compound & space group & case & method & remark & result \\
\hline
Ba2ZnGe & Fm-3m, #225 & - & DFT (PBEsol) & - & volume 31.6 Å³ per atom \\
Au2AgIn2Sn & P-4m2, #115 & -2.25% (001) biaxial strain, out-of-plane dimension fixed & DFT (r2SCAN) & - & density of states within about 0.2 eV of the Fermi level 0.332 states/eV per atom; mean in-plane stress, positive in tension -4.104 GPa \\
YNi2Si2 & I4/mmm & +2% biaxial strain in the (110) plane, other dimensions held & hybrid DFT (HSE06) & without LO-TO splitting & highest zone-center phonon 339 cm⁻¹ \\
In2PAs & Pmc2_1, #26 & - & DFT (r2SCAN) & - & lowest optical phonon at the zone centre (negative if imaginary) 44.80 cm⁻¹ \\
CsKSb2SSe3 & P1, #1 & -2.25% (001) biaxial strain, out-of-plane dimension fixed & hybrid DFT (HSE06) & - & calculated band gap 2.25 eV \\
Ca4AsP11 & P1, #1 & - & DFT (r2SCAN) & - & static dielectric constant 17.6 \\
Zr2TiAu & P4/mmm, #123 & (100) in-plane biaxial strain of +1.6% & r²SCAN-L & - & density of states within about 0.2 eV of the Fermi level 0.921 states/eV per atom; energy relative to the unstrained cell 4.788 meV/atom; mean in-plane stress, positive in tension 2.835 GPa \\
Ca2Cu2PAs & P-6m2, #187 & - & LDA (VWN) & - & calculated band gap 0.00 eV \\
Ga2Al5As2Sb5 & R3m, #160 & -1.2% [0001] uniaxial strain & PET-OMat-S (machine-learned potential) & - & lowest optical phonon at the zone centre (negative if imaginary) 29.02 cm⁻¹ \\
ScAg2Ga & P4/mmm, #123 & - & DFT (r2SCAN) & - & density 7.416 g/cm³; mean distance to the nearest neighbour 2.902 Å; lattice constant a 3.521 Å; lattice constant c 5.966 Å; mean distance from the Ag site to its 14 nearest neighbours 3.091 Å \\
Ag4Al4S5O3 & P1, #1 & - & MACE-MPA-0 (machine-learned potential) & - & volume 18.8 Å³ per atom \\
Cs3RbSr2Ca2As4 & Fmm2, #42 & - & DFT (r2SCAN) & - & volume 38.9 Å³ per atom \\
MgPtCu4 & F-43m, #216 & - & hybrid DFT (HSE06) & doubtful: it includes the strain energy of another functional's geometry & formation energy -0.22 eV per atom \\
Cd2ZnSeTe2 & I-4m2 & +3.6% shear strain between [001] and [100] & DFT (PBEsol) & without LO-TO splitting & highest zone-center phonon 186 cm⁻¹ \\
Ga2Al2PAs3 & Fmm2, #42 & (001) in-plane biaxial strain of -1.5% & OFR2 & - & energy relative to the unstrained cell 3.876 meV/atom; mean in-plane stress, positive in tension -1.931 GPa \\
CaRh3Sn2 & P6mm, #183 & - & DFT (PBEsol) & - & bulk modulus 120 GPa \\
Au3AsS4 & Pmn2_1, #31 & - & DFT (PBEsol) & - & formation energy 0.02 eV per atom \\
FeC2N2S2 & C2/m, #12 & +0.75% [100] uniaxial strain & DFT (r2SCAN) & not the ground state & magnetic moment 0.57 μB per atom \\
SrAl2B2O7 & R32, #155 & - & N12 & - & formation energy -2.90 eV per atom \\
calcium indate & Cmcm, #63 & (100) in-plane biaxial strain of +1% & DFT (PBEsol) & - & energy relative to the unstrained cell 2.405 meV/atom; mean in-plane stress, positive in tension 3.027 GPa \\
Rb3YI6 & R-3, #148 & - & HSE03 & - & calculated smallest direct gap 4.408 eV; shear modulus (Hill average) 3.33 GPa; Young's modulus (Hill average) 8.89 GPa; elastic constant C11 14.99 GPa; elastic constant C12 8.06 GPa; elastic constant C13 6.22 GPa \\
TaTiHf2Nb2Si4 & P2/m, #10 & - & r²SCAN+D3(BJ) & - & calculated band gap 0.00 eV \\
Ba2Ga3Si & P6/mmm, #191 & - & DFT (r2SCAN) & - & density of states within about 0.4 eV of the Fermi level 0.430 states/eV per atom \\
Ta2VPt & P4/mmm, #123 & - & DFT (PBEsol) & - & formation energy -0.32 eV per atom \\